Computed values

compound; space group; method; result
Li2GeO3; Cmc21; DFT (r2SCAN); specific isochoric heat capacity cv at T = 298 K 0.786 kJ/(kg K)
Sb₂TeS₂; C2/m; r²SCAN+rVV10 and r²SCAN; "Froehlich coupling parameter of the electron polaron 0.919; e⁻ polaron binding energy 20 meV; effective mass of the electron polaron 0.49 m₀; mean LO phonon frequency ωLO 21 meV"